{"formula": "CaSnSiO5", "sg": "C2/c", "xc": "r2SCAN", "position of the strongest Raman peak [cm⁻¹]": 319, "area fraction of the most intense Raman line in per cent": 26, "absolute Raman scattering efficiency of the strongest line [×10⁻⁹ per cm per sr]": 45, "total Raman scattering efficiency [×10⁻⁹ per cm per sr]": 180, "mean ε∞": 3.21}
{"formula": "Ba2Cu2O3", "sg": "C2/m", "xc": "r2SCAN", "position of the strongest Raman peak [cm⁻¹]": 252, "area fraction of the most intense Raman line in per cent": 45, "absolute Raman scattering efficiency of the strongest line [×10⁻⁹ per cm per sr]": 390, "total Raman scattering efficiency [×10⁻⁹ per cm per sr]": 870, "mean ε∞": 4.21}